Calculated properties

[r2SCAN on r2SCAN+rVV10 geometries] hydroxylated monoclinic ZrO₂ (001) facet with 7.5 μ-OH groups per nm², surface Zr atom (bonded to 6 O, and to O of the adsorbate; 1.1 Å below the adsorbate-free surface's top heavy atom) beside the adsorbed product of the step O-Hf(C5H5)(NMe2)2* + H2O → O-Hf(C5H5)(NMe2)(OH)* + HNMe2 (earlier: HfCp(NMe2)3 binds at O-H and loses NMe2 as HNMe2), coverage 0.93 per nm² (remark: the product may have lower forms; less sure, as electrons probably drifted into a level that the hole pulls down): Bader charge of Zr (with the core hole, counting its charge) = 2.70 e
[r2SCAN on r2SCAN+rVV10 geometries] amorphous InGaZnO₄ with a surface OH density of 6.9 nm⁻², Zr atom (in C7H11NZr; bonded to N and 5 C, and to 3 O of the surface) of the adsorbed product of the step O-H* + O-Zr(C5H5)(NMe2)2* → (O)2Zr(C5H5)(NMe2)* + HNMe2 (earlier: ZrCp(NMe2)3 binds at O-H and loses NMe2 as HNMe2), coverage 0.86 per nm² (remark: one small patch, and a learned potential made the glass; the surface is metastable, as it has a lower form; the product may have lower forms): Bader charge of Zr (ground state) = 2.40 e, Bader charge of Zr (with the core hole, counting its charge) = 2.34 e, adsorbate's gain of Bader electrons with the core hole (which overstates the charge transfer) = 0.56